calcium niobium oxide (Ca2Nb2O7) (space group C2/m), (110) slab, film thickness 10.9 Å; sX-LDA; valence band maximum below the vacuum level 7.96 eV
Y3Si (space group Pnma); mBEEF; density of states within about 0.4 eV of the Fermi energy 1.058 states/eV per atom